DFT results

ωB97X-D3(BJ) run on gaseous RuEt(CO)2, name: dicarbonyl(ethyl)ruthenium finished: Hirshfeld spin population per carbonyl ligand (minimum value) = -0.01, highest Hirshfeld spin population among the CO ligands = 0.01
ωB97X-D3(BJ) run on gaseous W(CO)5(NCMe), name: (acetonitrile)pentacarbonyltungsten finished: shortest W–C bond length (central atom to ligand) = 1.995 Å, center-to-ligand d_max(W–C) = 2.059 Å, distance between the tungsten and nitrogen atoms = 2.199 Å, smallest angle subtended at tungsten by two bonded carbon atoms = 89 °, largest carbon–tungsten–carbon bond angle = 179 °, smallest ∠(C–W–N) = 90 °
DFT (PBEsol) run on Al1 Ir1 in Pm-3m, #221, Cu replacing Al (Cu_{Al}) (remark: not checked against measurements) finished: relative formation energy of Cu (most stable site = 0) under extreme Ir-rich conditions, at which a native defect forms at no energy cost = 0.00 eV, relative formation energy of Cu (most stable site = 0) under extreme Al-rich conditions, at which a native defect forms at no energy cost = 0.00 eV, formation energy relative to the most stable Cu site, at the midpoint of the chemical potential range = 0.00 eV
r2SCAN+rVV10 run on antipolar orthorhombic (Pbca) HfO2, clamped to the polar phase's (011) plane at -1% biaxial strain, in its own lowest orientation finished: average Bader charge per Hf atom = 2.73 e, average Bader charge per O atom = -1.36 e